{"formula": "Ba₃RaN₂F₂", "sg": "Cm, no. 8", "xc": "r2SCAN", "net spin moment [μ_B/atom]": 0.0}
{"formula": "InAuTi₆", "sg": "Pm3̄, no. 200", "xc": "r2SCAN", "net spin moment [μ_B/atom]": 0.0}
{"formula": "α-MnSe", "sg": "Fm-3m", "xc": "r2SCAN", "net spin moment [μ_B/atom]": 0.0}
{"formula": "BeZnO₂", "sg": "I4̄2d, no. 122", "xc": "r2SCAN", "net spin moment [μ_B/atom]": 0.0}
{"formula": "TiAg₂O₃", "sg": "C2/c, no. 15", "xc": "r2SCAN+rVV10", "net spin moment [μ_B/atom]": 0.0}
{"formula": "InSrI₃", "sg": "Cmcm, no. 63", "xc": "r2SCAN+rVV10", "net spin moment [μ_B/atom]": 0.0}
{"formula": "HAsO₃", "sg": "P2₁/c, no. 14", "xc": "r2SCAN+rVV10", "net spin moment [μ_B/atom]": 0.0}
{"formula": "SrNaAs₃O₉", "sg": "P1̄, no. 2", "xc": "r2SCAN+rVV10", "net spin moment [μ_B/atom]": 0.0}